Computed values

trigonal TaWFe4 (No. 164) by DFT-PBE -> cell volume per atom 13 Å³/atom
monoclinic ordered InGa0.5Al0.5S3 (No. 8) by MACE-MPA-0+D3(BJ) (machine-learned potential) -> cell volume per atom 21 Å³/atom
NaYAsBr (R3m), +1% biaxial strain in the (0001) plane by DFT (LDA) -> cell volume per atom 26 Å³/atom
KBiTi2O6 (P4/mmm), at 10 GPa by DFT-r2SCAN -> cell volume per atom 11 Å³/atom
rhombohedral ordered ZnS0.6Se0.4 (No. 160), at 1 GPa by Stillinger-Weber (force field) -> cell volume per atom 21 Å³/atom
cubic Rb4Ca3CdCl12 (No. 229), -0.75% uniaxial strain along [001] by PET-MAD-S 1.6 (machine-learned potential) -> cell volume per atom 30 Å³/atom
tetragonal Sr3HfTi2O9 (No. 123), +1% biaxial strain in the (100) plane by DFT-r2SCAN -> cell volume per atom 13 Å³/atom
tetragonal WMoIrO9 (No. 99) by PET-OMAD-S (machine-learned potential) -> cell volume per atom 14 Å³/atom
orthorhombic IrNiSi2 (No. 26) by MACE-MPA-0 (machine-learned potential) -> cell volume per atom 13 Å³/atom
hexagonal Ti4CdAlC2 (No. 187) by DFT-PBEsol -> cell volume per atom 14 Å³/atom
Sc3In2N5 (I4/mmm), -1% biaxial strain in the (001) plane by DFT-PBEsol -> cell volume per atom 12 Å³/atom
monoclinic HfSn2S6 (No. 12), at 3 GPa by rev-vdW-DF2 -> cell volume per atom 21 Å³/atom
trigonal ordered Ga0.5Al0.5P (No. 156) by PBE+D3 -> cell volume per atom 21 Å³/atom
zinc-blende AlP, -2% biaxial strain in the (001) plane by GFN1-xTB (tight binding) -> cell volume per atom 21 Å³/atom
In2AlP3 (P3m1) by DFT (LDA) -> cell volume per atom 23 Å³/atom
beta1-Cu3Al by DFT-PBEsol -> cell volume per atom 12 Å³/atom